r2SCAN+rVV10 predicts that ordered GaTe<sub>0.5</sub>Se<sub>0.5</sub> (P-6m2, No. 187) (ordering with P-6m2 symmetry, 5% of pairs unlike) (remark: doubtful) has a CBM effective mass of 0.30 m_0.
TPSS gives ScAlO<sub>3</sub> (scandium aluminate) (C2/c, No. 15) (under 12 GPa) a CBM effective mass of 2.05 m_0.
GGA-PBEsol gives Al3PAs2 (P3m1) a CBM effective mass of 0.32 m_0.
GGA-PBE predicts that LuLaK<sub>2</sub>S<sub>4</sub> (C2/m, No. 12) (remark: doubtful) has a CBM effective mass of 0.66 m_0.